compound & space group & case & theory & result \\
\hline
AlN (aluminum nitride) & P6_3mc, No. 186 & aluminum recoil atom, WZ, 4 bonds to N, 192-atom cell, 0 K, knock-on ≈3° off [0001], 3° from head-on with a bonded atom, impact parameter b = 0.1 Å to N 1.9 Å ahead, E_PKA = 106 eV, single run & r²SCAN molecular dynamics & kinetic energy of the struck atom (at 405.05 fs) 0.05 eV; kinetic energy of the struck atom (at 608.88 fs) 0.12 eV \\
MoS2 (molybdenum disulfide) & - & sulfur recoil atom, 2H polytype, 3-fold Mo-coordinated, 150-atom supercell at 0 K, r2SCAN+rVV10 lattice constants, recoil ~3° off a bond axis, pointing away from that neighbour, 98° from the nearest bond direction, 133° from the c axis, impact parameter 0.2 Å to the S atom 4.8 Å ahead, single trajectory at a 9.09 eV recoil & r²SCAN molecular dynamics & kinetic energy of the struck atom (at 38.71 fs) 1.91 eV; kinetic energy of the struck atom (at 58.43 fs) 0.63 eV; kinetic energy of the struck atom (at 90.28 fs) 0.33 eV; kinetic energy of the struck atom (at 132.75 fs) 0.58 eV; kinetic energy of the struck atom (at 196.45 fs) 0.23 eV; kinetic energy of the struck atom (at 297.31 fs) 0.01 eV \\
WSe2 (tungsten diselenide) & - & tungsten recoil atom, polytype 2H, knock-on atom with 6 bonds to Se, 150-atom box at 0 K, r2SCAN+rVV10 cell parameters, knock-on direction roughly 3° from [0001] and 48° away from heading toward a bonded neighbor, Se atom 4.9 Å ahead lying 0.2 Å off the launch axis, initial kinetic energy 17.2 eV, one simulation & r²SCAN molecular dynamics & kinetic energy of the struck atom (at 10.65 fs) 14.69 eV; kinetic energy of the struck atom (at 13.51 fs) 13.35 eV; kinetic energy of the struck atom (at 19.72 fs) 10.12 eV; kinetic energy of the struck atom (at 31.16 fs) 5.38 eV; kinetic energy of the struck atom (at 45.78 fs) 2.71 eV; kinetic energy of the struck atom (at 67.23 fs) 1.50 eV \\
AlSb (aluminum antimonide) & F-43m, No. 216 & aluminum recoil atom, 144-atom simulation box at 0 K, individual trajectory at recoil energy 7.57 eV, 4 bonded Sb neighbours, impulse along [0.34 0.92 -1] at 49° to the direction towards one of them, Al atom 4.2 Å forward along the recoil axis and 1.1 Å off it & r²SCAN molecular dynamics & kinetic energy of the struck atom (at 4.38 fs) 7.22 eV; kinetic energy of the struck atom (at 5.94 fs) 6.96 eV; kinetic energy of the struck atom (at 7.54 fs) 6.65 eV; kinetic energy of the struck atom (at 10.84 fs) 5.94 eV; kinetic energy of the struck atom (at 16.18 fs) 5.01 eV; kinetic energy of the struck atom (at 23.86 fs) 4.62 eV \\
MgO (magnesium oxide) & Fm-3m, No. 225 & magnesium recoil atom, 184-atom simulation box at 0 K, individual trajectory at recoil energy 74 eV, 6 bonded O neighbours, impulse along [-1 -0.88 -0.23] at 42° to the direction towards one of them, Mg atom 2.9 Å forward along the recoil axis and 0.6 Å off it & r²SCAN molecular dynamics & kinetic energy of the struck atom (at 33.76 fs) 1.09 eV; kinetic energy of the struck atom (at 52.21 fs) 0.93 eV; kinetic energy of the struck atom (at 76.34 fs) 1.13 eV; kinetic energy of the struck atom (at 114.14 fs) 0.65 eV; kinetic energy of the struck atom (at 173.23 fs) 0.43 eV; kinetic energy of the struck atom (at 258.32 fs) 0.16 eV \\
HfO2 & - & recoiling O atom, monoclinic baddeleyite structure, axes a < b < c, β = 99°, bonded to 3 Hf, 192-atom cell at 0 K, kicked about 3° off [010], 40° from pointing at a bonded neighbour, on a line that passes 1.2 Å from the O atom 2.5 Å ahead, one trajectory after a recoil of 22.6 eV & r²SCAN molecular dynamics & kinetic energy of the struck atom (at 2.73 fs) 20.84 eV; kinetic energy of the struck atom (at 4.1 fs) 18.67 eV; kinetic energy of the struck atom (at 5.5 fs) 16.26 eV; kinetic energy of the struck atom (at 8.56 fs) 14.33 eV; kinetic energy of the struck atom (at 12.8 fs) 13.22 eV; kinetic energy of the struck atom (at 19.09 fs) 9.65 eV \\
BN (boron nitride) & - & nitrogen recoil atom, h-BN structure, bonded to 3 B, 192-atom cell, 0 K, r2SCAN+rVV10 lattice parameters, PKA direction [0 -1 1 0.32] in four-index notation, 63° off-bond, 1.2 Å impact parameter on the B atom 2.6 Å ahead, individual trajectory, recoil energy 24.8 eV & r²SCAN molecular dynamics & kinetic energy of the struck atom (at 2.43 fs) 21.63 eV; kinetic energy of the struck atom (at 3.67 fs) 19.08 eV; kinetic energy of the struck atom (at 5.63 fs) 15.27 eV; kinetic energy of the struck atom (at 7.78 fs) 11.64 eV; kinetic energy of the struck atom (at 12.04 fs) 7.33 eV; kinetic energy of the struck atom (at 17.4 fs) 5.10 eV \\
Si2N2O (disilicon dinitride oxide) & - & nitrogen recoil atom, Si2N2O-type structure (a > b > c), 3 Si neighbours, 200 atoms, 0 K, knock-on launched ≈3° from one of its bond directions, towards that neighbour, 3° off the nearest bonded-neighbour direction, 167° to the c axis, 0.1 Å impact parameter with the Si atom 1.7 Å ahead, single 74 eV recoil & r²SCAN molecular dynamics & kinetic energy of the struck atom (at 2.48 fs) 40.41 eV; kinetic energy of the struck atom (at 3.66 fs) 4.19 eV; kinetic energy of the struck atom (at 5.24 fs) 7.10 eV; kinetic energy of the struck atom (at 8.16 fs) 14.32 eV; kinetic energy of the struck atom (at 11.78 fs) 14.17 eV; kinetic energy of the struck atom (at 17.74 fs) 12.58 eV \\